First-principles data

Ag2CoNiAl4 [P4mm, tetragonal]
functional: PET-OMat-S (machine-learned potential)
isotropic shear modulus μ (Hill approximation): 31.71 GPa
E_VRH: 86.98 GPa
C11: 164.4 GPa
C12: 88.43 GPa
C13: 99.37 GPa
C33: 123.2 GPa